First-principles data

Q: What does r²SCAN+rVV10 give for CdZnTe2 [P3m1]?
A: The enthalpy of formation is -0.5 eV per atom.

Task: estimate the r²SCAN+rVV10 result for hexagonal CsK3ZnBi2 [P63/mmc, No. 194].
Answer: enthalpy of formation -0.5 eV per atom

Q: What does r²SCAN+rVV10 give for orthorhombic AgSn2Bi [Cmcm, No. 63]?
A: The enthalpy of formation is 0.1 eV per atom.

Q: What does r²SCAN give for orthorhombic ZrZnGa [Pnma, No. 62]?
A: The enthalpy of formation is -0.6 eV per atom.

Task: estimate the r²SCAN result for Mg2PdGa3 [Pmm2].
Answer: enthalpy of formation -0.3 eV per atom

Task: estimate the r²SCAN result for triclinic InTaF6 [P1, No. 1].
Answer: enthalpy of formation -3.1 eV per atom

Task: estimate the r²SCAN+rVV10 result for rhombohedral K4Ce3InS8 [R-3m, No. 166].
Answer: enthalpy of formation -1.9 eV per atom

Task: estimate the r²SCAN result for orthorhombic La3Ir2Sn7 [Cmmm, No. 65].
Answer: enthalpy of formation -0.7 eV per atom

Q: What does r²SCAN give for Sc4AgGa12 [Im-3m]?
A: The enthalpy of formation is -0.4 eV per atom.

Q: What does r²SCAN give for orthorhombic Ba2Au5Ga4 [Fmmm, No. 69]?
A: The enthalpy of formation is -0.5 eV per atom.

Q: What does r²SCAN give for Zr4GeC3 [P63/mmc]?
A: The enthalpy of formation is -1.0 eV per atom.

Task: estimate the r²SCAN result for orthorhombic CsKBeH4 [Cmcm, No. 63].
Answer: enthalpy of formation -0.3 eV per atom